{"formula": "Mo(CO)6 on clean TiN(100)", "case": "molecular adsorbate, areal density 0.86 nm⁻²", "xc": "vdW-DF2", "length of the shortest adsorbate-to-surface C-Ti bond [Å]": 2.21}
{"formula": "C2H4/C54-TiSi2(001) adsorption system with a bare substrate", "case": "molecular adsorbate, areal density 0.64 nm⁻²", "xc": "r2SCAN+rVV10", "remark": "the thin slab distorts; the surface is metastable, as it has a lower form", "length of the shortest adsorbate-to-surface C-Ti bond [Å]": 2.74, "length of the shortest adsorbate-to-surface C-Si bond [Å]": 1.96, "largest change in carbon-carbon bond length on adsorption [Å]": 0.193, "maximum change in C–H bond length upon adsorption [Å]": 0.037}